* ligand-exchange pathway from TaH₃Br₂ + SiH₄ to TaH₄Br + SiH₃Br in the gas phase: ωB97M-V//ωB97X-D3(BJ) Eckart tunneling factor at the highest transition state (100 °C) 1, Eckart tunneling factor at the highest transition state (200 °C) 1, Eckart tunneling factor at the highest transition state (300 °C) 1, Eckart tunneling factor at the highest transition state (400 °C) 1
* amorphous Zn2SiO4, reaction Zn-O + H2 → Zn-H + H-O of one molecule with one Zn-O bond, at one 3.4 Å bond picked for a low transition state, with the attacked Zn bonded to 3 O, and the leaving O to 1 Si and 1 Zn at angles of 107° and 120° to the bond: r2SCAN+rVV10 (remark: this method missed its lab check on reaction energies; a learned potential made the glass; other bonds change too; the search is unsure in glasses with a metal; reducing the cations instead may be far more favourable; the attacked bond doesn't fully break; counted from a lower form of the glass) free energy of reaction (each gas at 1 bar, 25 °C) 0.29 eV, free energy of reaction (each gas at 1 bar, 400 °C) 0.79 eV, free energy of reaction (each gas at 1 bar, 900 °C) 1.45 eV
* clean (2 × 1) Si(001) surface, band of the umbrella of SnH3 bonded to Ge (one mode per cell) at the reacting site after the step SnH4(g) → SnH3* + H* (at neighbouring atoms of two dimers in one row (bare Ge and bare Ge)), 2.4 nm² surface cell: rev-vdW-DF2 (remark: not checked against measurements; the product may have lower forms) infrared intensity (per cell, field normal to the surface) 150 km/mol
* ZrSiO4 (I41/amd), F on O's site, charge 0, spin 1/2, about Cs symmetry, nucleus: Zr with 7 O at 2.06 to 2.28 Å and 1 F at 2.28 Å, 3.91 Å from the atom with the most spin: PBEsol on HSE06 geometries (remark: hardly checked against measurements for such a metal; this charge is never the stable one; much of the isotropic part may be the PAW potential's error; the isotropic part is numerically unsure by about 3 MHz; the orbital term is left out, and may be large; the isotropic part lacks core polarization) isotropic ⁹¹Zr hyperfine coupling a 7.77 MHz
* the reaction SiF3N(CH3)2* → N(CH3)2* + SiF3* on Si-terminated HfSi(210) (axes b < c < a): RPBE//rev-vdW-DF2 (remark: DFT didn't follow the whole path) energy of the transition state relative to the gas-phase reactant 0.78 eV
* substitutional N on an O site near the amorphous Al₂O₃/amorphous InGaZn₄O₇ interface, site in the amorphous InGaZn₄O₇ film, 2.2 Å off interface 1, CN = 4 (Zn): HSE06 hybrid DFT (remark: one site in one model; this method missed its lab check) isotropic N-14 hyperfine coupling of the atom with the most spin (charge state 0) 25.9 MHz
* a Ga vacancy near the interface of HfO2 on GaN(0001), 4.2 Å into the GaN from interface 2, the N face, (000-1), of GaN against HfO2, at a site bonded to 4 N: HSE06 hybrid DFT (remark: one site in one model; a metastable level; the defect moves or rebonds away from this site; includes a wider rearrangement of the stack; this method missed its lab check) transition level above valence band of GaN (+3/+2) 1.66 eV, transition level below conduction band of GaN (+3/+2) 1.55 eV, transition level above valence band of amorphous HfO2 (+3/+2) 2.30 eV, transition level below conduction band of amorphous HfO2 (+3/+2) 3.25 eV, transition level above valence band of GaN (+3/0) 1.38 eV
* baddeleyite-type hafnia, Liᵢ-Ca_{Hf} pair, charge 0, spin 1/2, about C1 symmetry, nucleus: Li with 4 O at 1.88 to 1.99 Å, 1 Ca at 2.34 Å and 1 Hf at 2.61 Å, part of the defect, 3.93 Å from the atom with the most spin: HSE06 hybrid DFT (remark: this charge is never the stable one) principal ⁷Li hyperfine value (smallest in size) -0.45 MHz, principal ⁷Li hyperfine value (middle in size) -0.53 MHz, principal ⁷Li hyperfine value (largest in size) 0.61 MHz
* Ge/Ni(100) (single adatom): RPBE (remark: not checked against measurements) adsorption energy from the free atom (negative if bound) -4.552 eV
* CNH on Al/Ru-terminated RuAl(110): rev-vdW-DF2 shortest bond from adsorbate C to surface Ru 1.90 Å, shortest bond from adsorbate N to surface Ru 2.18 Å, C-N bond length within the adsorbate 1.26 Å, N-H bond length within the adsorbate 1.02 Å
* β-Si₃N₄ (0001) slab with 6.0 surface NH₂ and 6.0 surface NH per square nanometer, etch step (*N)2GeF2 + HF(g) → (*N)GeF3···*NH (HF adding across the Ge-N back bond; once the site has reacted with 1 HF; Ge in place of the reacting Si atom; the site also has a dative bond to *NH2), 1.50 nm² supercell: rev-vdW-DF2//r2SCAN+rVV10 (remark: not checked against measurements) adsorption energy before reaction (negative if bound) -0.87 eV, reaction energy (from the separated reactants to the product) -0.47 eV, reaction energy (from the separated reactants to the product, at the best site found) -0.63 eV
* hydrogen-terminated diamond(111), one H atom per top C, etch step (*C)3CH + OH(g) → (*C)3C• + H2O(g) (OH• taking H), 0.88 nm² supercell: rev-vdW-DF2//r2SCAN+rVV10 (remark: r2SCAN+rVV10 missed its lab check on barriers; no saddle was found; semilocal DFT tends to lower or remove radicals' barriers) overall barrier (largest rise from any state to a later one, desorption included) 0.32 eV
* hexagonal lanthana (No. 164), Si_{La}-Ge_{La} pair, charge +1, spin 1/2, about C1 symmetry, nucleus: La with 7 O at 2.31 to 3.01 Å, 4.88 Å from the atom with the most spin: HSE06 hybrid DFT (remark: this charge is never the stable one) net spin on the atom (in its Voronoi cell) 0.004 electrons, net p spin on the atom (in its PAW sphere) 0.001 electrons, net d spin on the atom (in its PAW sphere) 0.001 electrons
* CH₃OH adsorbed on CO-precovered Rh(211) with 9.4 CO per nm², supercell area of 1.07 nm²: rev-vdW-DF2 (remark: this method missed its lab check on clean surfaces) adsorption energy (negative if bound) -0.76 eV, change in adsorption energy from the clean surface (positive if weaker) 0.06 eV
* α-cristobalite SiO2(101) with 4.9 single silanols per nm², reaction O-Fe(C5H5)* + HCOOH → O-Fe(O2CH)* + CpH (co-reactant's ligand exchange; following O-H* + FeCp2 → O-Fe(C5H5)* + CpH; the grafted Fe is bonded to one O and one OH of the surface), 1.63 nm² cell: r2SCAN+rVV10 Bader charge of the reacting Fe atom at the transition state 1.39 e, Bader charge of the reacting H atom at the transition state 0.43 e
* clean (1-102)-oriented α-Al₂O₃ surface, C atom (bonded to H and 2 C; one of 3 alike) of intact adsorbed pyridine, adsorption density 0.82 nm⁻²: r2SCAN ΔSCF on r2SCAN+rVV10 geometries (remark: not checked against measurements) core-level C 1s binding-energy shift (relative to C bonded to H and 2 C in gaseous pyridine, a mean over 3 such atoms) 0.35 eV, initial-state part of the C 1s shift (relative to C bonded to H and 2 C in gaseous pyridine, a mean over 3 such atoms) 1.29 eV, final-state (screening) part of the C 1s shift (relative to C bonded to H and 2 C in gaseous pyridine, a mean over 3 such atoms) -0.94 eV
* vacancy-compensated Eu-doped Pca2₁ Hf₀.₅Zr₀.₅O₂, Eu on 6.25% of cation sites and vacancies on 1.56% of O sites, zero stress, one Hf₁₅Zr₁₅Eu₂O₆₃ SQS supercell, coherent switching path through the t-phase: r2SCAN meta-GGA (remark: not checked against measurements; the tetragonal structure is distorted) switching barrier 51.1 meV per formula unit, energy of the reversed state relative to the start, with the dopants left in place 23.7 meV per formula unit, spontaneous polarization (half the charge switched along c) 46.8 μC/cm²
* pristine W(110), surface W atom (bonded to 10 W, and to O and S of the adsorbate; 0.1 Å above the adsorbate-free surface's top heavy atom) beside reacted SOCl2 (split into S (on W), O (on W) and 2 × Cl (on W)), adsorption density 0.88 nm⁻²: r2SCAN ΔSCF on r2SCAN+rVV10 geometries (remark: its lab check passed, but had no case like this; other products may be lower) core-level W 4f7/2 binding energy (from the Fermi level, calibrated to one measured line) 31.68 eV, core-level W 4f7/2 binding-energy shift (relative to the substrate's own line) 0.29 eV, initial-state part of the W 4f7/2 shift (relative to the substrate's own line) 0.47 eV, final-state (screening) part of the W 4f7/2 shift (relative to the substrate's own line) -0.18 eV
* Ge(GeH₃)(OH)₂-GeH₃ (Ge cluster model), second transition state of Ge-Ge bond cleavage by OH⁻ in aqueous solution, 1 further explicit water, etchant at 1 mol/L, associative path; at this point: Ge-Ge breaks: ωB97M-V/SMD//B3LYP-D4 Ge-Ge Wiberg bond order (bond to the leaving group) 0.20, intrinsic atomic orbital charge on the central Ge 1.28 e, intrinsic atomic orbital charge on the leaving Ge -0.36 e
* wurtzite gallium(III) nitride (No. 186), Liᵢ-Cd_{Ga} pair, charge +1, spin 1/2, about Cs symmetry, nucleus: Ga with 4 N at 1.94 Å, 1.94 Å from the atom with the most spin, mean of 2 alike: PBEsol on HSE06 geometries (remark: the isotropic part lacks core polarization) isotropic ⁶⁹Ga hyperfine coupling a -41.9 MHz, axial ⁶⁹Ga hyperfine coupling b (A∥ = a + 2b) 2.23 MHz
* the reaction hfac* + NH3* → Hhfac* + NH2* on Ir(100), Hhfac: hexafluoroacetylacetone (enol), hfac: hexafluoroacetylacetonate: r2SCAN+rVV10//rev-vdW-DF2 (remark: not checked against measurements) reaction energy (each species adsorbed separately) -0.26 eV
* amorphous In-Ga-Zn oxide (In:Ga:Zn = 2:3:1), O atom (of a hydroxyl; neighbours Ga at 1.95 Å (which has 5 O), In at 2.18 Å (6 O), In at 2.51 Å (5 O); H at 0.982 Å; 0.98 Å from the defect) at interstitial H (charge -1; as a hydroxyl; nearest metals Ga at 2.5 Å, In at 2.6 Å, In at 2.7 Å, In at 3.0 Å and In at 3.2 Å): r2SCAN meta-GGA (remark: not checked against measurements; a learned potential made the glass; it may ionize in a larger cell; metals trap two of the electrons, and in HSE06 such forms are almost never as stable as charge +1; without the cell's charged background, about 0.2 eV higher per unit of positive charge; with the core hole its sign may differ) initial-state O 1s binding-energy shift (relative to its element's mean in the defect-free film) 0.93 eV, initial-state O 1s binding-energy shift (relative to the same atom without the defect) 1.75 eV
* monoclinic zirconium dioxide (No. 14), Va_{O}-Y_{Zr} pair, charge 0, spin 1/2, on the O site with 3 Zr at a mean 2.09 Å, about C1 symmetry, nucleus: Zr with 7 O at 2.06 to 2.27 Å, 3.4 Å from the atom with the most spin: DD-PBE0 on HSE06 geometries net spin on the atom (in its Voronoi cell) 0.006 electrons
* free-standing rutile (P42/mnm) SnO₂(100) slab with 6 cation layers, 2×1 slab model with a 30 Å² cross section, 3 HF added to each of its two faces: r2SCAN+rVV10 (remark: not checked against measurements) spacing between cation layers 1 and 2 (counted from the surface, mean of both faces) 2.363 Å, spacing between cation layers 2 and 3 (counted from the surface, mean of both faces) 2.371 Å, spacing between cation layers 3 and 4 (counted from the surface, mean of both faces) 2.371 Å